Calculated properties

When YSc5N6 in Pmmm, no. 47 (-2% biaxial strain in the (001) plane) is calculated with DFT (PBEsol), the energy difference ΔE with respect to the unstrained lattice is 14.41 meV/atom and the ⟨σ∥⟩ (tension positive) is -9.862 GPa.
When ordered InTe0.5S0.5 in Fmmm, no. 69 (+1.6% biaxial strain in the (001) plane, other dimensions held) is calculated with DFT (PBEsol), the energy difference ΔE with respect to the unstrained lattice is 2.353 meV/atom and the ⟨σ∥⟩ (tension positive) is 1.098 GPa.